At the r2SCAN+U+rVV10 level, MnWO4 [P2/c, #13] shows a shear modulus of elasticity of 58 GPa and a Young's modulus of 153 GPa.
At the r2SCAN level, Mn2Co3Si [P63/mmc] shows a shear modulus of elasticity of 84 GPa and a Young's modulus of 216 GPa.
At the r2SCAN level, CaNiC2 [Amm2, #38] shows a shear modulus of elasticity of 80 GPa and a Young's modulus of 196 GPa.
At the r2SCAN level, MnAlB [C2/m] shows a shear modulus of elasticity of 133 GPa and a Young's modulus of 305 GPa.
At the r2SCAN level, NaAlS2 [I-42d] shows a shear modulus of elasticity of 14 GPa and a Young's modulus of 38 GPa.
At the r2SCAN level, α-ThSi2-type LaGe2 [I41/amd] shows a shear modulus of elasticity of 17 GPa and a Young's modulus of 47 GPa.
According to r2SCAN+rVV10, Ca4ZrN4 [P-1, #2] has a shear modulus of elasticity of 43 GPa and a Young's modulus of 113 GPa.
At the r2SCAN level, FeN [F-43m, #216] shows a shear modulus of elasticity of 61 GPa and a Young's modulus of 163 GPa.
At the r2SCAN level, Fe2Co3 [I4/mmm, #139] shows a shear modulus of elasticity of 121 GPa and a Young's modulus of 303 GPa.
At the r2SCAN+U+rVV10 level, wolframite-type NiWO4 shows a shear modulus of elasticity of 78 GPa and a Young's modulus of 204 GPa.
According to r2SCAN, Sr2La2O5 [Cmce, #64] has a shear modulus of elasticity of 47 GPa and a Young's modulus of 124 GPa.
At the r2SCAN level, ScAl(BO3)2 [R-3, #148] shows a shear modulus of elasticity of 112 GPa and a Young's modulus of 284 GPa.
According to r2SCAN+U, PtCrO4 [I41md] has a shear modulus of elasticity of 98 GPa and a Young's modulus of 259 GPa.
According to r2SCAN, Ti2Fe4Al3 [P-3m1, #164] has a shear modulus of elasticity of 100 GPa and a Young's modulus of 247 GPa.
According to r2SCAN, Sc3Ni2Ir [P-3m1, #164] has a shear modulus of elasticity of 55 GPa and a Young's modulus of 144 GPa.
At the r2SCAN level, quadruple perovskite CaCu3Mn4O12 [Im-3] shows a shear modulus of elasticity of 136 GPa and a Young's modulus of 341 GPa.